| crystal | symmetry | theory | result |
|---|---|---|---|
| rhombohedral SnRb<sub>2</sub>Te<sub>3</sub>O<sub>12</sub> | R-3m | HSE06 hybrid DFT | theoretical least direct gap 3.01 eV; theoretical band gap with spin-orbit coupling 2.80 eV; theoretical least direct gap with spin-orbit coupling 3.02 eV |
| Y8PTe4Se3 | R-3m | r2SCAN+rVV10 | mean Bader charge (Y) 1.67 e; mean Bader charge (P) -2.34 e; mean Bader charge (Te) -1.46 e; mean Bader charge (Se) -1.72 e |
| cubic RuFeMnSi | F-43m | r2SCAN meta-GGA | interband ε2 (3 eV) 25; interband ε2 (5 eV) 8.8 |
| hexagonal GaRh<sub>3</sub>B | P6<sub>3</sub>/mmc | r2SCAN meta-GGA | field gradient Vzz (B) 0.23 ×10²¹ V/m²; field gradient's asymmetry (B) 0.00; quadrupole coupling size (B) 0.226 MHz; highest NQR line (B) 0.113 MHz |